Computed values

Ba4NiRe2O12 [R-3m] by r2SCAN+U → volume 13.7 Å³ per atom
Cs3Li2CeBr8 [P-3m1] by r2SCAN+U → formation energy -1.99 eV per atom
monoclinic intermetallic Ca₃NiSn₃ [C2/m, #12] by DFT (r2SCAN) → states at the Fermi level per eV per atom of its element (Ca 3d) 0.24, states at the Fermi level per eV per atom of its element (Ni 3d) 0.58, states at the Fermi level per eV per atom of its element (Sn 5s) 0.019, states at the Fermi level per eV per atom of its element (Sn 5p) 0.33
K2InAs2 [C2/m] by r2SCAN+rVV10 → states at the Fermi level 0.17 per eV per atom